Calculated properties

reaction Mo(EtCp)* → Mo(cyclo[C(CHCH3)CHCHCHCH])* + H* on Mo(110) by optB88-vdW//rev-vdW-DF2 (remark: this method puts whole depositions too far uphill) → reaction energy (each species adsorbed separately) -0.54 eV
reaction Ru(acac)(CO)2* → Ru(acac)(CO)* + CO* on Ru(10-11), acac: acetylacetonate by optB88-vdW//rev-vdW-DF2 (remark: this method puts whole depositions too far uphill) → reaction energy (each species adsorbed separately) -0.27 eV